Calculated properties

the aqueous oxidation of the Si-Si bond of Si(SiH3)F2-SiH3 (a cluster model of silicon) by HOCl, 3 further explicit waters, etchant at 1 mol/L, multistep oxidation by PBE0-D3(BJ)/SMD//B3LYP-D4 (remark: this method missed its lab check; in ωB97M-V/SMD it lies below a neighboring minimum, so is no barrier from that side) -> relative Gibbs energy of TS1 (Si-O bond forming and H transfer, 25 °C, separated reactants taken as zero) 29.4 kJ mol⁻¹
wurtzite gallium mononitride (P63mc), point defect Rh_Ga, total magnetization (μB): 2 for q = 0, 3 for q = -1 by DD-r²SCAN + one-dimensional multiphonon theory with HSE06 coupling (remark: such values missed their lab check badly, and real capture can be far faster) -> direct non-radiative multiphonon capture cross-section for electrons at 300 K, defect initially in charge state 0 1.2e-18 cm²